{"compound": "monoclinic CoInAl4", "space_group": "No. 6", "method": "PBEsol", "DOS within ~0.2 eV of EF [states/eV per atom]": 0.400}